Calculated properties

According to PBEsol, wurtzite AlN with Sr on 4.17% of the cation sites and Si on 4.17% of the cation sites (stress-free, one quasi-random Al44Sr2Si2N48 cell, uniform polarization reversal through the layered hexagonal structure) (remark: not checked against measurements) has a polarization switching barrier of 244.6 meV per formula unit, an energy difference between the reversed and initial states at fixed dopant positions of 4.2 meV per formula unit and a spontaneous polarization P_s (half the switched charge along c) of 131.9 μC cm⁻².